## single adatom of W on Ru(0001) with one quarter of its top-layer sites taken by Mo
transition-state theory on r2SCAN+rVV10 results
remark: not checked against measurements; the added element's arrangement is assumed
rate per path of hopping in the easiest direction (25 °C): 1.2e-07 s⁻¹
rate per path of hopping in the easiest direction (100 °C): 0.00093 s⁻¹
rate per path of hopping in the easiest direction (250 °C): 26 s⁻¹
rate per path of hopping in the easiest direction (400 °C): 7400 s⁻¹

## Pb₁/h-BN monolayer (single adatom)
transition-state theory on HSE06//r2SCAN+rVV10 with r2SCAN+rVV10's prefactor results
remark: the same calculation in r2SCAN+rVV10 missed its lab check on barriers
rate per path of hopping in the easiest direction (25 °C): 9.1e+09 s⁻¹
rate per path of hopping in the easiest direction (100 °C): 2.6e+10 s⁻¹

## single Al adatom on Ti(0001) with both in-plane lattice constants reduced by 1.5%
transition-state theory on RPBE with PBEsol's prefactor results
remark: not checked against measurements; only a scale, as the barrier is under 3 kT
rate per path of hopping in the easiest direction (25 °C): 4.2e+11 s⁻¹
rate per path of hopping in the easiest direction (100 °C): 6.5e+11 s⁻¹
rate per path of hopping in the easiest direction (250 °C): 1.1e+12 s⁻¹
rate per path of hopping in the easiest direction (400 °C): 1.4e+12 s⁻¹

## Ti adatom on graphene, biaxial tensile strain ε = 1.5%, single-adatom limit
transition-state theory on PBEsol results
remark: the same calculation in r2SCAN+rVV10 missed its lab check on barriers; a closer site of lower spin may have been missed; the prefactor is assumed, and may be tenfold off
rate per path of hopping in the easiest direction (25 °C): 7.0 s⁻¹
rate per path of hopping in the easiest direction (100 °C): 2200 s⁻¹
rate per path of hopping in the easiest direction (250 °C): 1.7e+06 s⁻¹
rate per path of hopping in the easiest direction (400 °C): 7.1e+07 s⁻¹